Calculated properties

[HSE06 on r²SCAN geometries] titanium-doped germanium (Fd-3m) with a substitutional dopant concentration of 6.8×10²⁰ cm⁻³ (1.56 at.%), periodic array of neutral dopants, at the undoped r2SCAN lattice, no spin-orbit coupling, conduction band edge taken at L (remark: not checked against measurements): VBM shift upon doping, with host-core alignment = -0.157 eV, fraction of spectral weight preserved at the valence band edge = 87 %, Ti contribution to the valence band maximum = 7.9 %, host-core-aligned shift of the conduction band minimum (CBM) with doping = 0.060 eV, spectral weight retained by the conduction band edge = 87 %, percentage contribution of titanium to the conduction band minimum (CBM) = 0.4 %
[HSE06 on r²SCAN geometries] selenium-doped AlAs (F-43m) with a dopant concentration of 3.4×10²⁰ atoms/cm³ (1.56% of the arsenic replaced), periodic array of neutral dopants, at the undoped r2SCAN lattice, no spin-orbit coupling (remark: not checked against measurements): VBM shift upon doping, with host-core alignment = -0.023 eV, fraction of spectral weight preserved at the valence band edge = 98 %, Se contribution to the valence band maximum = 0.4 %, host-core-aligned shift of the conduction band minimum (CBM) with doping = -0.044 eV, spectral weight retained by the conduction band edge = 99 %, percentage contribution of selenium to the conduction band minimum (CBM) = 1.7 %